DFT results

Task: estimate the r²SCAN result for an As atom occupying a S lattice site (As_S) in MgCdSSe (Pmm2) (1-in-8 replacement).
Answer: lattice constant a 4.220 Å, lattice constant b 4.235 Å, lattice constant c 5.807 Å, mean distance from the doped site to its 4 nearest neighbours 2.626 Å and change in volume per atom 0.975 %

Q: What does GGA-PBEsol give for VTa2C3 (I4/mmm)?
A: The volume is 10 Å³/atom.

Q: What does SevenNet-l3i5 (machine-learned potential) give for a neutral native N interstitial (N_i) in beta-silicon nitride (28-atom cell, N-rich growth conditions)?
A: The formation energy is 4.6 eV.

Task: estimate the PET-MAD-S 1.6+D3(BJ) (machine-learned potential) result for Ca2SrF6 (Immm).
Answer: bulk modulus 83 GPa